First-principles data

Q: What does HSE06 (partly with r2SCAN force constants) + T-matrix and Boltzmann transport give for Ag on Ga's site in zinc-blende GaAs in F-43m (charge -2, no free-carrier scattering, 1e20 defects/cm³, 300 K, relaxation-time approximation) (remark: the same calculation in r2SCAN missed its lab check on dopants that give free carriers; the defect's scattering is probably a little low)?
A: The ν at 50% cumulative κ_L is 1.5 THz and the phonon mean free path ℓ at which the normalised accumulated κ is 50% is 140 nm.

Task: estimate the HSE06 (partly with r2SCAN force constants) + T-matrix and Boltzmann transport result for the In_Al defect in α-Al₂O₃ (neutral defects, 1 × 10²⁰ cm⁻³, 300 K, RTA) (remark: the same calculation in r2SCAN missed its lab check).
Answer: ν at 50% cumulative κ_L 4.8 THz and phonon mean free path ℓ at which the normalised accumulated κ is 50% 37 nm

Q: What does PBEsol (partly with r2SCAN force constants) + T-matrix and Boltzmann transport give for the Au_C defect in C in Fd-3m (RTA at 300 K, q = -1, S = 2/2, n_def = 1×10²⁰ cm⁻³, without phonon–carrier scattering) (remark: the same calculation in r2SCAN missed its lab check on dopants that give free carriers; leaves out scattering by the defect's spin or reorientation; rough, as its spin state depends on the k-points)?
A: The ν at 50% cumulative κ_L is 17 THz and the phonon mean free path ℓ at which the normalised accumulated κ is 50% is 62 nm.

Q: What does HSE06 (partly with r2SCAN force constants) + T-matrix and Boltzmann transport give for the Ta_C defect in 4H-SiC (4H phase, Ta displaced from the quasi-cubic C site on relaxation, +1 charge state, 1×10²⁰ defects per cm³, without phonon-electron scattering, at 300 K in the relaxation time approximation) (remark: the same calculation in r2SCAN missed its lab check on dopants that give free carriers; the defect's scattering is probably a little low; from a small supercell, whose images affect the defect strongly)?
A: The ν at 50% cumulative κ_L is 2.1 THz and the phonon mean free path ℓ at which the normalised accumulated κ is 50% is 460 nm.

Q: What does r2SCAN + T-matrix and Boltzmann transport give for the N vacancy in c-BN (charge state +1, free-carrier scattering neglected, defect concentration 1 × 10²⁰ cm⁻³, T = 300 K, RTA) (remark: this method missed its lab check on dopants that give free carriers; the defect's scattering is probably a little low; a lower structure may have been missed; this charge state may not be the stable one)?
A: The ν at 50% cumulative κ_L is 6.4 THz and the phonon mean free path ℓ at which the normalised accumulated κ is 50% is 510 nm.

Q: What does PBEsol (partly with r2SCAN force constants) + T-matrix and Boltzmann transport give for the H_N defect in w-AlN (uncharged, H shifted off its lattice site, akin to an interstitial next to a vacancy, 1E20 defects per cm³, temperature 300 K, relaxation-time approx.) (remark: the same calculation in r2SCAN missed its lab check)?
A: The ν at 50% cumulative κ_L is 3.3 THz and the phonon mean free path ℓ at which the normalised accumulated κ is 50% is 210 nm.

Q: What does r2SCAN + T-matrix and Boltzmann transport give for the Bᵢ defect in zinc-blende Ge₀.₅Si₀.₅ in F-43m (modeled as ordered, q = +1 defects at 1E20/cm³, 300 K, single-mode relaxation-time approximation, no phonon scattering by electrons or holes) (remark: this method missed its lab check on dopants that give free carriers; the real, disordered material conducts heat much less well)?
A: The ν at 50% cumulative κ_L is 1.7 THz and the phonon mean free path ℓ at which the normalised accumulated κ is 50% is 1200 nm.

Task: estimate the r2SCAN + T-matrix and Boltzmann transport result for Mg on B's site in cubic BAs in F-43m (charge -1, no free-carrier scattering, 1e20 defects/cm³, 300 K, relaxation-time approximation) (remark: this method missed its lab check on dopants that give free carriers).
Answer: ν at 50% cumulative κ_L 2.5 THz and phonon mean free path ℓ at which the normalised accumulated κ is 50% 280 nm

Q: What does PBEsol (partly with r2SCAN force constants) + T-matrix and Boltzmann transport give for the Be_Ge defect in diamond-cubic Ge (charge state -2, free-carrier scattering neglected, defect concentration 1 × 10²⁰ cm⁻³, T = 300 K, RTA) (remark: the same calculation in r2SCAN missed its lab check on dopants that give free carriers; from a small supercell, whose images affect the defect strongly; the host's gap nearly or wholly closes in this functional)?
A: The ν at 50% cumulative κ_L is 1.1 THz and the phonon mean free path ℓ at which the normalised accumulated κ is 50% is 610 nm.

Task: estimate the r2SCAN + T-matrix and Boltzmann transport result for the Cl_Si defect in Si-I (charge state +1, free-carrier scattering neglected, defect concentration 1 × 10²⁰ cm⁻³, T = 300 K, RTA) (remark: this method missed its lab check on dopants that give free carriers; rough, as its electronic state depends on the k-points; rough, as an atom is too loosely held to be harmonic; its structure depends on the supercell's size).
Answer: ν at 50% cumulative κ_L 1.5 THz and phonon mean free path ℓ at which the normalised accumulated κ is 50% 450 nm

Task: estimate the PBEsol (partly with r2SCAN force constants) + T-matrix and Boltzmann transport result for N on O's site in alpha-Ga2O3 in R-3c (charge -1, no free-carrier scattering, 1e20 defects/cm³, 300 K, relaxation-time approximation) (remark: the same calculation in r2SCAN missed its lab check on dopants that give free carriers; the defect's scattering is probably a little low).
Answer: ν at 50% cumulative κ_L 2.5 THz and phonon mean free path ℓ at which the normalised accumulated κ is 50% 65 nm

Task: estimate the PBEsol (partly with r2SCAN force constants) + T-matrix and Boltzmann transport result for the H_O defect in monoclinic HfO₂ (threefold O site, charge -1, H relaxed off the site, no free-carrier scattering, 1e20 defects/cm³, 300 K, relaxation-time approximation) (remark: the same calculation in r2SCAN missed its lab check on dopants that give free carriers; the defect's scattering is probably a little low; the change in the bonds probably reaches beyond the atoms calculated; the host's anharmonic force constants fit less well than usual; rough, as an atom is too loosely held to be harmonic).
Answer: ν at 50% cumulative κ_L 2.1 THz and phonon mean free path ℓ at which the normalised accumulated κ is 50% 30 nm